Computed values

Task: estimate the r2SCAN meta-GGA result for an antimony atom occupying a niobium lattice site (Sb_{Nb}) (5-fold site) in Nb5Ba2O9 [P4/mmm] (substituted fraction x = 1/10).
Answer: energy of substitution 5.2 eV

Q: What does DFT-LDA give for CsRbH2Cl4 [I422] (remark: doubtful)?
A: The directionally averaged hole effective mass (harmonic mean) is 1.514 m_0.

Q: What does DFT (PBEsol) give for neutral aluminum on the niobium site (Al_{Nb}) in Al4Nb2Y [I4/mmm] (relative to the pure elements, supercell of 28 atoms)?
A: The formation enthalpy is 0.5 eV.

Task: estimate the HSE06 hybrid DFT result for a neutral gold vacancy (V_{Au}) (next to 1 Au, 4 Ca, 3 In and 3 Pd) in In2Au3PdCa2 [P3m1] (relative to the pure elements, supercell of 32 atoms) (remark: doubtful: it includes the strain energy of another functional's geometry).
Answer: formation enthalpy 1.2 eV